DFT results

Calculations on Si2H7NS (Cc) (+1.5% biaxial strain in the (001) plane, other dimensions held) with r2SCAN+rVV10 (remark: doubtful) yield a directional harmonic mean hole mass ⟨1/mh*⟩⁻¹ of 1.882 m₀.

Calculations on triclinic C16H8F4I2N2O2 (P-1) with DFT (LDA) yield a directional harmonic mean hole mass ⟨1/mh*⟩⁻¹ of 1.540 m₀.

With r2SCAN+D3(BJ), we obtain for triclinic C8H8N18O8 (P-1) (biaxial ε∥ = +2%, (001) plane) a directional harmonic mean hole mass ⟨1/mh*⟩⁻¹ of 5.228 m₀, a total energy per atom referenced to zero strain of 0.855 meV per atom and a mean in-plane stress (negative in compression) of 0.653 GPa.

Calculations on trigonal Be1 Se2 Te1 Zn2 (P3m1) with DFT-PBEsol yield a directional harmonic mean hole mass ⟨1/mh*⟩⁻¹ of 0.293 m₀.

With DFT-PBEsol, we obtain for tetragonal barium strontium zirconium oxide (BaSr3Zr4O12) (P-42m) (biaxial ε∥ = -0.5%, (001) plane) (remark: doubtful) a directional harmonic mean hole mass ⟨1/mh*⟩⁻¹ of 4.107 m₀.

With SCAN, we obtain for tetragonal indium vanadium oxide (InVO4) (I41/a) (keeping the ScVO4 lattice) (remark: doubtful) a directional harmonic mean hole mass ⟨1/mh*⟩⁻¹ of 1.927 m₀.

With DFT-HSE06, we obtain for IrSbP (P21/c) (+0.8% biaxial strain in the (001) plane) (remark: doubtful) a directional harmonic mean hole mass ⟨1/mh*⟩⁻¹ of 0.379 m₀.

Calculations on monoclinic C6H4BBrO2 (C2/c) (biaxial ε∥ = -2.25%, (001) plane) with r2SCAN+D3(BJ) (remark: doubtful) yield a directional harmonic mean hole mass ⟨1/mh*⟩⁻¹ of 2.914 m₀.

Calculations on monoclinic Cd3 Pb2 S1 Se3 Te1 (Cm) with GLLB-SC yield a directional harmonic mean hole mass ⟨1/mh*⟩⁻¹ of 0.683 m₀.

Calculations on tetragonal mercury lead telluride (HgPbTe2) (P-4m2) with AK13 yield a directional harmonic mean hole mass ⟨1/mh*⟩⁻¹ of 0.838 m₀.

With mTASK, we obtain for trigonal Al1 Ga3 S2 Se2 (P3m1) a directional harmonic mean hole mass ⟨1/mh*⟩⁻¹ of 0.719 m₀.

With DFT (LDA), we obtain for beta-HgI2 (remark: doubtful) a directional harmonic mean hole mass ⟨1/mh*⟩⁻¹ of 0.854 m₀. Experimentally, HgI2 (phase not stated) has a hole mass of 1.03 m_e (single crystal, in the basal plane, 1.2 K, cyclotron resonance).